First-principles data

1. a-GaZnO (Ga:Zn = 2:1), Ga atom (with a share of the trapped electrons; neighbours O at 1.86, 1.87 and 1.92 Å; nearest metal Ga at 2.43 Å; 1.75 Å from the defect) at an O vacancy (charge 0; the missing O was bonded to 2 Ga and 1 Zn; nearest metals Ga at 1.4 Å, Ga at 1.7 Å, Zn at 2.3 Å, Ga at 3.1 Å and Ga at 3.1 Å): HSE06 ΔSCF on r²SCAN geometries (remark: not checked against measurements; a learned potential made the glass) Ga 2p XPS binding energy shift vs. the mean over Ga atoms in the defect-free film -0.68 eV
2. α-cristobalite SiO$_{2}$(101) with a single-silanol density of 4.9 nm⁻², band of the rock of CH3 bonded to Si (mixed with the bend of OH bonded to Si; the highest in wavenumber of 3 such; 4 modes per cell) at the reacting site after the step O-H* + SiMe3(NMe2) → O-SiMe3* + HNMe2, cell area 1.6 nm²: r²SCAN+rVV10 (remark: such values missed their lab check in r2SCAN+rVV10; the product may have lower forms) intensity-weighted band centre (harmonic) 874 cm^-1, harmonic wavenumber ν̃ of the deuterated analogue (D instead of H) 759 cm^-1
3. α-phase Al$_{2}$O$_{3}$(0001), bare, one impact of a neutral 25 eV Ar atom, incident along the normal, on a line that passes 0.74 Å from O 0.1 Å below the top and 1.36 Å from Al at the top, slab at 0 K, depths below the host's highest atom, negative above it: r²SCAN molecular dynamics (remark: the total energy wasn't well conserved; one trajectory, not a mean) potential energy change at 72 fs 15.50 eV, potential energy change at 90.6 fs 13.34 eV, potential energy change at 109.1 fs 9.11 eV, potential energy change at 126.5 fs 9.18 eV, potential energy change at 142.9 fs 9.32 eV, potential energy change at 185.5 fs 9.79 eV
4. clean Pt(111), W atom (in C4O4W; bonded to 4 C, and to 4 Pt of the surface) of the adsorbed product of the step W(CO)5* → W(CO)4* + CO* (earlier: W(CO)6 dissociates at its bond to CO), 0.94 nm⁻² coverage: r²SCAN ΔSCF on r²SCAN+rVV10 geometries (remark: its lab check passed, but had no case like this; the program warned about the relaxation's electronic state; its calibration, in a metal, may not carry over; the product may have lower forms; less sure for a transition metal in a compound) E$_{B}$(W 4f7/2) (E$_{F}$ = 0, calibrated to one experimental line) 31.03 eV
5. hydroxylated monoclinic HfO2(-111), with 2.3 terminal OH and 2.3 bridging OH per nm², band of the antisymmetric Mo-O stretch of O bonded to Hf and Mo (2 modes per cell) at the reacting site before the step O-MoO2Cl* + H2O → O-MoO2(OH)* + HCl (earlier: MoO2Cl2 binds at O-H and loses Cl as HCl), 1.3 nm² cell: DFT-PBEsol (remark: not checked against measurements) per-cell infrared absorption intensity for light polarized normal to the surface 27 km/mol
6. clean GaN(10$\bar{1}$0), surface N atom (bonded to 3 Ga, and to Ga of the adsorbate; level with the adsorbate-free surface's top heavy atom) beside intact adsorbed GaMe3, 1.01 nm⁻² coverage: r²SCAN+rVV10 (remark: at best metastable, as a reacted form is lower) shortest N–Ga bond 1.86 Å, largest bond length d(N–Ga) 1.93 Å, N–Ga(ads) bond length 2.09 Å
7. fourth transition state in the aqueous oxidation of the Ge-Si bond of GeH(OH)2-SiH3 (a cluster model of SiGe) by H2O2 with HCl, 3 further explicit waters, etchant at 1 mol/L, its parts already together, multistep oxidation; at this point: Ge-O forms, O-O breaks and 2 H transfers: B3LYP-D4/C-PCM d(Ge–Si) for the bond to the leaving group 4.905 Å, imaginary frequency magnitude 444 cm^-1, Ge···O distance for the bond being formed 2.449 Å, attack angle relative to the bond to the leaving group 15 degrees
8. lone Zr adatom at a square-microfaceted A step on Pd(111): DFT-PBEsol (remark: the same calculation in r2SCAN+rVV10 missed its lab check on metal adatoms; one such structure, met by chance) adsorption energy relative to the gas-phase atom after incorporation into or restructuring of the surface -9.790 eV
9. gaseous In(NMe2), name: (dimethylamido)indium: binary-encounter-Bethe (BEB) theory on Hartree-Fock orbitals with an ωB97M-V threshold (remark: this method missed its lab check) peak total electron-impact ionisation cross-section 12.9 Å²
10. organosilicate glass (SiCOH) with 25% of its bridges as Si-CH$_{2}$-Si (Si$_{32}$C$_{16}$O$_{48}$H$_{32}$ model), reaction Si-C + HBr → Si-Br + H-C of one molecule with one Si-C bond, single Si–C bond (1.87 Å) selected for a low-lying transition state, with the Si under attack coordinated by 2 O + 2 C and the leaving C coordinated by 2 H + 2 Si, angles to the bond 109°, 110° and 111°, bare site before the molecule approaches: r²SCAN+rVV10 (remark: the glass is a bond-switching model) atoms-in-molecules (AIM) charge on the Si undergoing attack 3.04 e, AIM charge on the departing carbon atom -1.44 e
11. F-terminated m-ZrO$_{2}$($\bar{1}$11) (18.0 F nm⁻²), reaction Zr* + 4 F* + 2 C2H6(g) → Zr vacancy + ZrF2(C2H5)2(g) + 2 HF(g) at a top Zr atom (originally bonded to 6 F; already out on the surface, 6.4 Å from its lattice site), restructured surface, 1.33 nm² supercell: ωB97M-V//r²SCAN+rVV10 (remark: r2SCAN+rVV10 missed its lab check on which materials etch; the surface has many rebuilt forms, and lower ones may exist; the surface is metastable, as it has a lower form) overall ΔE per removed atom 7.46 eV
12. a-InGaZnO (In:Ga:Zn = 1:4:1), Zn atom (neighbours O at 1.95, 1.99 and 2.07 Å; nearest metal Ga at 2.84 Å; 1.66 Å from the defect) at an O vacancy (charge +1; the missing O was bonded to 2 Ga and 1 Zn; nearest metals Ga at 1.7 Å, Zn at 1.7 Å, Ga at 2.9 Å, Ga at 3.1 Å and Ga at 3.3 Å): HSE06 on r²SCAN geometries (remark: not checked against measurements; a learned potential made the glass; the isotropic part lacks core polarization; this form is never the stable one in HSE06) ⁶⁷Zn isotropic hyperfine parameter A$_{iso}$ 95.0 MHz, principal value of A(⁶⁷Zn) with the smallest magnitude 88.0 MHz, intermediate-magnitude principal value of the ⁶⁷Zn hyperfine tensor 93.0 MHz, ⁶⁷Zn hyperfine principal value (largest in magnitude) 106 MHz
13. dissociation of Al(CH$_{3}$CH(CH$_{2}$)CH$_{3}$)(Me-amd)* into Al(Me-amd)* and CH$_{3}$CH(CH$_{2}$)CH$_{3}$* on Al/Ru-terminated RuAl(110), Me-amd: N,N'-dimethylacetamidinate: RPBE//rev-vdW-DF2 (remark: this method puts whole depositions too far uphill) reaction energy E$_{rxn}$, non-interacting separate adsorbates -0.49 eV
14. the reaction CH3CH2OH* → CH3CH2O* + H* on Mo(110) precovered with 2.3 acac per nm², 1.75 nm² cell, acac: acetylacetonate: harmonic transition-state theory on RPBE//rev-vdW-DF2 (remark: the layer has a lower arrangement that the search missed; the barrier may be too high, as the path starts above the reactants' lowest state; any barrier to entering the layer is left out) log10(reaction probability per collision from the gas) at 300 °C, site blocking by the layer ignored -11.1
15. MgO (Fm-3m), Ga on Mg's site next to N on O's site, charge +1, spin 1/2, about C2v symmetry, nucleus: O with 6 Mg at 2.10 to 2.14 Å, 2.92 Å from the atom with the most spin, mean of 2 alike: r²SCAN on HSE06 geometries ¹⁷O quadrupole coupling constant -1.01 MHz, local spin population from Voronoi analysis 0.055 electrons
16. a-InZnO (In:Zn = 5:1), In atom (neighbours O at 2.12, 2.17, 2.18, 2.22 and 2.38 Å; H at 1.95 Å; nearest metal In at 3.06 Å; 1.92 Å from the defect) at an O vacancy holding one H (charge +1; as H on metal; the missing O was bonded to 3 In; nearest metals In at 1.9 Å, In at 2.0 Å, In at 2.1 Å, In at 3.6 Å and In at 3.7 Å): r²SCAN ΔSCF (remark: not checked against measurements; a learned potential made the glass; without the cell's charged background, about 0.2 eV higher per unit of positive charge) In 3d XPS binding energy shift vs. the mean over In atoms in the defect-free film 0.40 eV
17. β-Si$_{3}$N$_{4}$(0001) surface with 6.0 NH$_{2}$ and 6.0 NH groups per nm², etch step (*N)2(*NH)Si(NH2) + HF(g) + HF(g) → (*N)2(*NH)SiF + HF(g) + NH3(g) (HF replacing NH2, with a second HF as the proton's relay), 1.50 nm² surface cell: HSE06-D3(BJ)//r²SCAN+rVV10 (remark: not checked against measurements; a proton is already shared or passed in the adsorbed state) initial-state coadsorption energy E$_{coads}$ for both molecules (negative values indicate binding) -1.53 eV
18. H$_{3}$PO$_{4}$-assisted hydrolysis of the Ge–Ge bond in the germanium cluster model GeH(GeH$_{3}$)$_{2}$-GeH$_{3}$ in aqueous solution, microsolvated by 3 additional H2O, c(etchant) = 1 mol/L, direct path without an adduct: ωB97M-V/C-PCM//B3LYP-D4 (remark: this method missed its lab check; in ωB97M-V/SMD it lies below a neighboring minimum, so is no barrier from that side) Gibbs free energy of the second transition state (H transfer) relative to the separated reactants at 25 °C 181.1 kJ/mol
19. Ru (P63/mmc), ordered alloy with Zn on 1 of 16 Ru sites, neutral Ru15Zn cell of symmetry P-6m2, in tension along [0001], other stresses relaxed: DFT-PBEsol tensile Cauchy stress σ at a strain of 1% 5.02 GPa, tensile Cauchy stress σ at a strain of 2.5% 11.9 GPa, tensile Cauchy stress σ at a strain of 5% 21.8 GPa, tensile Cauchy stress σ at a strain of 7.5% 29.4 GPa, tensile Cauchy stress σ at a strain of 10% 33.0 GPa, tensile Cauchy stress σ at a strain of 12.5% 34.1 GPa
20. O_i near the a-Al$_{2}$O$_{3}$/a-SiO$_{2}$ interface, depth 4.7 Å in a-Al$_{2}$O$_{3}$ from interface 1, q = +1: 2 Al and 1 O neighbours, q = -2: 3 Al neighbours, E$_{F}$ = E$_{VBM}$(a-Al$_{2}$O$_{3}$), referenced to gas-phase O$_{2}$: DFT-r2SCAN (remark: one site in one model; includes a wider rearrangement of the stack; not converged with the cell's size; not checked against measurements) defect formation energy E$_{f}$ for q = -1 1.60 eV
21. single Zn atom adsorbed on the bare (001) surface of W$_{2}$N in the tetragonal β-Mo$_{2}$N structure: rev-vdW-DF2 (remark: the surface is metastable, as it has a lower form) adatom–W bond length (shortest) at the most stable site 2.70 Å, Δz from the clean surface's topmost atom, at the most stable binding site 1.42 Å, QTAIM (Bader) charge at the minimum-energy site -0.12 e, absolute Hirshfeld spin moment of the adatom at its most stable site 0.00 Bohr magnetons
22. amorphous In-Ga-Zn oxide (In:Ga:Zn = 4:1:1), In atom (bonded to 5 O; to 6 O without the defect; 2.49 Å from the defect) at an O vacancy (charge +2; the missing O was bonded to 2 In, 1 Ga and 1 Zn; nearest metals Zn at 2.2 Å, Ga at 2.3 Å, In at 2.5 Å, In at 2.5 Å and Ga at 3.2 Å): DFT-r2SCAN (remark: not checked against measurements; a learned potential made the glass; includes a lasting rearrangement of the glass; without the cell's charged background, about 0.2 eV higher per unit of positive charge; with the core hole its sign may differ) initial-state In 1s core-level binding energy shift relative to the In average in the defect-free film 0.29 eV, initial-state In 1s core-level binding energy shift relative to the same atom in the defect-free structure 0.23 eV
23. cyclopentadienyl adlayer on Si-terminated Mo$_{5}$Si$_{3}$(110), surface cell area 1.68 nm²: rev-vdW-DF2 work function at a coverage of 2.4 per nm² 4.36 eV, average Bader charge per adsorbate at a coverage of 2.4 nm⁻² -1.16 e, work function at a coverage of 3.0 per nm² 4.36 eV, average Bader charge per adsorbate at a coverage of 3.0 nm⁻² -1.03 e, work function at a coverage of 3.6 per nm² 4.23 eV, average Bader charge per adsorbate at a coverage of 3.6 nm⁻² -0.82 e
24. Mo(N(CH3)2)3 adsorbed on Mo/Si-terminated tetragonal MoSi2(110): rev-vdW-DF2 (remark: this method missed its lab check) formation energy relative to Mo(s), CH$_{4}$(g), NH$_{3}$(g) and H$_{2}$(g) 3.41 eV